First-principles data

* (11-20) surface of α-AlF3, reaction Al* + F* + SiCl4(g) → AlCl* + SiFCl3(g) at a top Al atom (originally bonded to 5 F), A = 1.39 nm² per surface cell: r2SCAN+rVV10 (remark: not checked against measurements) reaction energy of the ligand's uptake -0.27 eV
* the fcc Ir(111) / Si-terminated fluorite CoSi2(111) junction, listed from the bottom up, matched at 13:7 surface cells, strained by up to 0.7%, each crystal's close-packed rows turned from the last one's by 5°: r²SCAN (remark: this method missed its lab check; an idealized interface) W_ad (CoSi2 on Ir) 3.88 J/m^2
* reaction Ni(CH2CHCH2)(Cp)* → Ni(CH2CCH2)(Cp)* + H* on Si-terminated NiSi2(111): harmonic transition-state theory on RPBE//rev-vdW-DF2 (remark: only an estimate, as no saddle converged) log10 of the rate constant of the forward reaction in s⁻¹ at 200 °C 3.8, log10 of the rate constant of the forward reaction in s⁻¹ at 300 °C 5.6, log10 of the rate constant of the forward reaction in s⁻¹ at 400 °C 6.8, log10 of the site-normalized backward rate constant in s⁻¹ at unit coverages, 300 °C 3.9, base-10 logarithm of the reactive sticking coefficient at 300 °C -9.2
* CH3F adsorbed on Mo(321): rev-vdW-DF2 (remark: this method missed its lab check) adsorption energy E_ads (negative = bound) -0.49 eV, reaction energy to form it from the gases CH4, HF and H2 0.62 eV
* vapor-phase SiH2 insertion into a bond of Nb(CH3)3Cl2 producing Nb(SiH2Cl)(CH3)3Cl: ωB97X-D3(BJ) (remark: the bond is only partly broken in the product) d(Nb–Cl) of the broken bond in the product 2.80 Å, residual Nb···Cl Mayer bond order in the product after cleavage of that bond 0.36, Nb-Si distance in the product (new bond) 2.49 Å, MBO of the newly formed Nb–Si bond in the product 0.96, Si-Cl distance in the product (new bond) 2.12 Å, MBO of the newly formed Si–Cl bond in the product 0.90
* heavily Ga-doped 4H-SiC (P6_3mc) with 6.25% substitution on the Si sublattice (3.0×10²¹ cm⁻³), r2SCAN cell dimensions of the dopant-free crystal, periodic neutral dopants, h site 4-fold coordinated by C, local point group 3m, spin-orbit effects excluded: HSE06 on r2SCAN geometries (remark: not checked against measurements; another form is close in energy, and other methods may prefer it; its carriers are neither clearly free nor bound; the valence band edge is ill-defined) computed mean energy of the minority-spin in-gap impurity band above the valence band maximum 0.25 eV, computed lower edge of the minority-spin impurity band in the gap relative to the VBM -0.47 eV, computed in-gap IB maximum, E_max − E_v (minority spin) 0.79 eV, occupation of the minority-spin impurity band in the band gap 22 %, Ga contribution to the minority-spin impurity band in the band gap 17 %, percentage of the dopant-induced minority-spin band in the gap residing on the atoms next to gallium 49 %
* polar Pca2_1 Hf0.5Zr0.5O2(001) slab between the O faces of two RuO2(100) electrodes shorted together, 8 cation planes thick, ordered alloy, rutile RuO2 strained to fit the film, abrupt single-domain model, polarization counted from cubic fluorite: TASK on r2SCAN+rVV10 geometries (remark: not checked against measurements; sensitive to spin; the film became distorted at an interface) out-of-plane electric field in the film (negative when opposite to the polarization) -9.9 MV/cm
* ordered Ge0.25Si0.75 (space group P-4m2), Ir_Si, ordered alloy, 4-fold Si-coordinated 1c site, mean host bond length 2.36 Å: r²SCAN nearest-neighbor Ir-Si distance (charge state +1) 2.31 Å, Ir off-site displacement, q = +1 0.06 Å, nearest-neighbor Ir-Si distance (charge state -1) 2.29 Å, Ir off-site displacement, q = -1 0.22 Å
* removal of one iodine atom from an isolated TiOI molecule to leave TiO: r2SCAN-D4//ωB97X-D3(BJ) (remark: not checked against measurements) bond dissociation energy at 0 K 3.21 eV
* interstitial Al atom in normal-density a-SiO2 generated by bond switching, charge state q = +1, arithmetic mean over cells: r²SCAN (remark: the glass is a bond-switching model) Bader charge on the aluminum (Al) atom at the migration transition state 2.06 e, saddle-point net spin moment for migration 0 μ_B, nearest-neighbor distance of Al at the transition state of migration 1.77 Å, saddle-point strain energy of the amorphous network during migration 7.24 eV
* Ru(c-CH2CHCHCHCHCH)(CO)3* → Ru(CO)3* + c-CH2CHCHCHCHCH* on Ru(0001): harmonic transition-state theory on rev-vdW-DF2 (remark: this method missed its lab check on barriers; the saddle is mainly another motion than the bond's breaking) log10 of the rate constant of the forward reaction in s⁻¹ at 200 °C 12.1, log10 of the rate constant of the forward reaction in s⁻¹ at 300 °C 12.3, log10 of the rate constant of the forward reaction in s⁻¹ at 400 °C 12.5, log10 of the site-normalized backward rate constant in s⁻¹ at unit coverages, 300 °C 3.4
* hydroxyl-terminated α-Al2O3(0001), 15.3 bridging OH per nm², reaction O-MoCl4* + H2O → O-MoCl3(OH)* + HCl (co-reactant's ligand exchange; following O-H* + MoCl5 → O-MoCl4* + HCl; the grafted Mo is bonded to one O of the surface), lateral cell area of 1.37 nm²: HSE06-D3(BJ)//r2SCAN+rVV10 (remark: not checked against measurements) pre-reaction adsorption energy, negative when bound -0.70 eV, reaction energy after desorption of the gaseous product, relative to the separated reactants 0.35 eV, pre-desorption reaction energy, from separated reactants to adsorbed products -0.22 eV, E_des of the gaseous product 0.58 eV